crystal	space group	system	functional	mean Fermi velocity [×10⁵ m/s]
Hf2Cd	I4/mmm	r2SCAN structure	DFT-HSE06	5.25
LaAl2Ge2	P-3m1	r2SCAN structure	DFT-r2SCAN	7.23
LaOsSi3	I4mm	r2SCAN structure	LAK	6.19
Pd5ZnP	P4/mmm	r2SCAN structure	r2SCAN + spin-orbit coupling	6.63